Simulation summary

gaseous RuS⁺, sextet, cation of: ruthenium monosulfide by ωB97X-D3(BJ) (remark: a ground state's spin is unsure) → Ru-S internuclear distance 2.100 angstrom